Calculated properties

With PBE0-D3(BJ), we obtain for gaseous Cr(dmp)3 (dmp: 3-dimethylaminopropyl) a shortest centre–ligand Cr–C bond length of 2.079 Å, a longest Cr–C distance from central atom to ligand of 2.082 Å, a shortest centre–ligand Cr–N bond length of 2.465 Å, a longest Cr–N distance from central atom to ligand of 2.493 Å, an IAO atomic charge at the Cr centre of 1.12 e and a Bader partial charge on the Cr centre of 1.40 e.

With ωB97X-D3(BJ), we obtain for gaseous Cr(CO)3 (name: tricarbonylchromium) (remark: a ground state's spin is unsure) a smallest chromium–carbon internuclear separation (central atom to ligand) of 1.959 Å, a longest Cr–C distance from the central atom to a ligand of 1.989 Å, a minimum C-Cr-C angle of 102 degrees and a largest carbon–chromium–carbon bond angle of 155 degrees.

Calculations on gaseous CrCp(CO)2(NO) with PBE0-D3(BJ) yield a shortest centre–ligand Cr–C bond length of 1.840 Å, a longest Cr–C distance from central atom to ligand of 2.214 Å, a distance from the central Cr to the ligand N atom of 1.661 Å, an IAO atomic charge at the Cr centre of 0.61 e and a Bader partial charge on the Cr centre of 1.24 e.

Calculations on gaseous Cr(CO)2 (name: dicarbonylchromium) with ωB97X-D3(BJ) yield a smallest chromium–carbon internuclear separation (central atom to ligand) of 1.977 Å, a longest Cr–C distance from the central atom to a ligand of 2.011 Å and a C–Cr–C interatomic angle of 180 degrees.